First-principles data

With PBEsol+U, we obtain for W2OsTe4 (P-1) a direction-averaged hole mass m_h (harmonic mean) of 0.564 m0.

With TPSSh, we obtain for a neutral Ta vacancy (site 2 of 2) in Ta3VN4 (P-6m2) (32-atom cell) a maximum atom-resolved spin moment of 0.181 μB.